Simulation summary

## amorphous InGaO_x (In/Ga = 3/1), Ga atom (neighbours O at 1.81, 1.84 and 1.85 Å; H at 1.58 Å; nearest metal In at 3.01 Å; 1.58 Å from the defect) at an O vacancy holding two H (charge +2; as one H on metal and a hydroxyl; the missing O was bonded to 1 In and 2 Ga; nearest metals Ga at 1.7 Å, Ga at 2.2 Å, In at 2.4 Å, In at 3.2 Å and Ga at 3.4 Å)
HSE06 on r2SCAN geometries results
remark: such values missed their lab check; a learned potential made the glass; includes a lasting rearrangement of the glass
⁷¹Ga NMR quadrupolar coupling parameter C_Q: -12.0 MHz
EFG tensor asymmetry: 0.81